amorphous Ta₂O₅ surface with an OH density of 4.7 nm⁻², reaction O-H* + O-Ti(OiPr)3* → (O)2Ti(OiPr)2* + iPrOH (later ligand exchange; following O-H* + Ti(OiPr)4 → O-Ti(OiPr)3* + iPrOH; the grafted Ti is bonded to two O and one OH of the surface), 1.27 nm² cell | r2SCAN+rVV10 (remark: one patch of a glass that a learned potential made) | transition-state interatomic distance of the H–O bond made in the reaction: 1.24 angstrom | d(O–H) at the TS (bond cleaved): 1.21 angstrom | d(Ti–O) at the TS (bond cleaved): 2.00 angstrom | lower bound on the imaginary mode frequency at the first-order saddle point: 849 cm^-1
hydroxylated wurtzite ZnO(0001) with 5.6 bridging OH/nm², reaction O-H* + O-Zn(OH)* → (O)2Zn* + H2O (condensation; following O-H* + ZnMe2 → O-ZnMe* + CH4 and then O-ZnMe* + H2O → O-Zn(OH)* + CH4; the grafted Zn is bonded to one O and one OH of the surface), 1.08 nm² cell | r2SCAN+rVV10 (remark: the polar slab has an unscreened field) | transition-state interatomic distance of the H–O bond made in the reaction: 1.02 angstrom | transition-state interatomic distance of the Zn–O bond made in the reaction: 2.26 angstrom | d(O–H) at the TS (bond cleaved): 1.58 angstrom | transition-state interatomic distance of the Zn–O bond broken in the reaction, smaller of two values: 2.04 angstrom | R(Zn-O) in the transition-state geometry, longer of the two bonds broken: 4.78 angstrom | lower bound on the imaginary mode frequency at the first-order saddle point: 48 cm^-1
low-cristobalite SiO₂(101) with 4.9 single silanol groups per square nanometre, reaction O-Sb(OEt)2* + H → O-Sb(OEt)* + EtOH (ligand's removal by a hydrogen atom; following O-H* + Sb(OEt)3 → O-Sb(OEt)2* + EtOH; the grafted Sb is bonded to one O of the surface), 1.63 nm² cell | r2SCAN+rVV10 | transition-state interatomic distance of the H–O bond made in the reaction: 1.39 angstrom | d(Sb–O) at the TS (bond cleaved): 2.11 angstrom | lower bound on the imaginary mode frequency at the first-order saddle point: 1189 cm^-1